Simulation summary

additional B adatom on Ir(111) already carrying 21.3 B atoms/nm² (supercell area of 1.03 nm²) was studied in rev-vdW-DF2 (remark: the search may have missed a lower arrangement of the layer), where its shortest B(adsorbate)–B(surface) bond length equals 1.62 angstrom and its minimum adsorbate–surface B–Ir distance equals 2.28 angstrom.